First-principles data

## polar orthorhombic (Pca2_1) HfO2, Sn on 3.12% of cation sites, uncompensated O vacancies on 3.12% of O sites, relaxed lattice parameters and positions (zero stress), one Hf31SnO62 SQS, no configurational averaging
r2SCAN+rVV10 results
effective coordination number of Sn: 3.3
mean bond length of Sn: 2.315 Å
effective coordination number of Hf: 6.6
mean bond length of Hf: 2.128 Å
effective coordination number of O: 3.4
mean bond length of O: 2.128 Å